First-principles data

- Na3TiF6 (space group P21/c): r²SCAN+U computed E_g 2.05 eV
- tetragonal ordered MgTe0.8S0.2 (space group I-4m2): DD-r²SCANH with spin-orbit coupling computed E_g 3.57 eV